According to PBE, a neutral N interstitial in wurtzite AlN (P63mc) (36-atom cell, Al-rich) has a defect formation enthalpy ΔHf of 7.7 eV.
At the PBEsol level, SiSSe (P1, no. 1) shows a cell length a of 5.912 Å, a unit-cell edge length b of 6.008 Å and a c-axis lattice parameter of 8.009 Å.
At the PBEsol level, P substituting for Ge (site 1 of 3) in Si4Ge3Sn (P3m1) (1 in 12) shows a density of electronic states g(E) within roughly 0.4 eV on either side of the Fermi level of 0.181 states/eV per atom.
At the PBE level, Ni2Cu3 (C2/m, no. 12) shows a volume of 11 A^3/atom.